First-principles data

Formula  Symmetry  System  Functional  Remark  Formation enthalpy [eV]
ordered Zr0.5Ti0.5I2  -  neutral Zr vacancy (V_Zr) in a sheet, 36-atom supercell, referenced to the pure elements  PBEsol  -  1.44
Y2MnNi3Ga4  P-4m2  neutral Ni vacancy (5-fold site), 30-atom cell, from the pure elements  MACE-MPA-0 (machine-learned potential)  -  0.92
In4N3P  P3m1  neutral N vacancy (site 3 of 3), 32-atom cell, from the pure elements  HSE06  doubtful: it includes the strain energy of another functional's geometry  1.68
trigonal Rb3LuP2O8  #164  neutral Rb vacancy (V_Rb) (7-fold site), 42-atom supercell, referenced to the pure elements  r²SCAN-L  doubtful: it includes the strain energy of another functional's geometry  4.33
trigonal Nb3TiC2Sn2  #156  neutral C vacancy (V_C) (next to 6 Nb), 32-atom supercell, referenced to the pure elements  r²SCAN+SOC  doubtful: it includes the strain energy of another functional's geometry  2.22
orthorhombic NiO2F  #20  neutral O self-interstitial (O_i), 32-atom supercell, referenced to the pure elements  optPBE-vdW  doubtful: it includes the strain energy of another functional's geometry  2.60
orthorhombic La2InGe  #38  neutral Ge vacancy (V_Ge), 28-atom supercell, referenced to the pure elements  r²SCAN+SOC  doubtful: it includes the strain energy of another functional's geometry  2.87
MnPt3O8  -  neutral Pt vacancy (V_Pt) in a sheet, 36-atom supercell, referenced to the pure elements  r²SCAN+rVV10  not the ground state  4.23